[HSE06 on r2SCAN geometries] InGaZnO4 in the amorphous phase, In atom (bonded to 6 O; 3.12 Å from the defect) at interstitial H (charge -1; as a hydroxyl; nearest metals Zn at 2.2 Å, Zn at 2.4 Å, In at 2.8 Å, Ga at 2.9 Å and Zn at 3.1 Å) (remark: such values missed their lab check, which had only other elements; a learned potential made the glass; metals trap two of the electrons, and in HSE06 such forms are almost never as stable as charge +1; includes a lasting rearrangement of the glass): C_Q (e²qQ/h) of ¹¹⁵In = 224 MHz